TmAlSi [Cmcm] | r²SCAN | plasma energy ħω_p 4.47 eV | RMS Fermi velocity 7.34 ×10⁵ m/s | resistivity–mean free path product (ρλ) 19.0 ×10⁻¹⁶ Ω m² | minimum plasma frequency 3.33 eV | largest principal value of ωp 5.26 eV | ρ0λ along the best axis 13.0 ×10⁻¹⁶ Ω m²